DFT results

Within HSE06, substitutional vanadium on the Mo site in tetragonal Cu2MoSe4 (I-42m) (substituted fraction x = 1/5) (remark: doubtful: the run may have ended in a false, metastable or unconverged electronic or spin state) is found to have a computed widest gap near the Fermi level of 1.445 eV and a computed gap between filled and empty levels of 0.000 eV. Within r2SCAN, the neutral point defect V_Al in tetragonal YGa6Al (P4/mmm) (64-atom simulation cell) is found to have a density of states within about 0.4 eV of the Fermi level of 0.379 states/eV per atom. Within r2SCAN, the α-osmium tetraphosphide(010) surface (18.7 Å slab) is found to have a computed smallest direct gap of 0.724 eV. As measured, bulk OsP4 (h, triclinic, P-1) has a band gap of 0.6 eV (powder, 450 to 500 K, thermal gap, twice the resistivity activation energy, resistivity vs temperature). The (001) surface of FeSi2 (P4/mmm) (15.3 Å film) was studied in TM, where its density of states within about 0.2 eV of the Fermi level equals 0.440 states/eV per atom. The (010) surface of V2IrTe6 (C2/m) (7.9 Å film) was studied in HSE06, where its work function equals 4.85 eV. Within PBEsol+DMFT, L12 FePd3 (Pm-3m) is found to have a largest lasting moment of a d shell in the paramagnet of 3.020 μB and a largest instantaneous moment of a d shell of 3.125 μB. Within HSE06, the orthorhombic SrSn4(110) surface (Cmcm) (13.7 Å slab) is found to have a density of states within about 0.2 eV of the Fermi level of 0.408 states/eV per atom. The point defect Nb_Zr in tetragonal ZrNiCuSi2 (I-4m2) (substituted fraction x = 1/5) was studied in OFR2, where its density of states within about 0.4 eV of the Fermi level equals 0.295 states/eV per atom. Within HSEsol, a 2D sheet of rhombohedral CaGe2As2 (R-3m) (2 layers thick) is found to have a computed smallest direct gap of 0.495 eV. MgGa2Te4 (C2) was studied in HSE06, where its volume equals 32.6 Å³/atom. The neutral point defect V_N (site 2 of 3) in orthorhombic Ca2MnWN4 (Pmn2_1) (relative to the pure elements, supercell of 32 atoms) was studied in HSE06, where its formation energy equals 3.10 eV. monoclinic RbK2Ag3C6 (C2/m) was studied in PBEsol, where its computed band gap equals 2.31 eV. The point defect Pb_V in A15 V3Pt (substituted fraction x = 1/24) was studied in MACE-MPA-0 (machine-learned potential), where its substitution energy equals 2.30 eV. The (010) facet of monoclinic strontium metatantalate (SrTa2O6) (C2/m) (5.8 Å slab) was studied in HSE06, where its computed band gap equals 5.57 eV. Experimentally, bulk SrTa2O6 (orthorhombic, Pnma) has a band gap of 4.4 eV. Within r2SCAN, rhombohedral Sr3VPO8 (R3m) is found to have a formation energy of -3.17 eV/atom. Within MACE-MPA-0 (machine-learned potential), orthorhombic FeZn2 (Cmcm) is found to have a volume of 13.3 Å³/atom.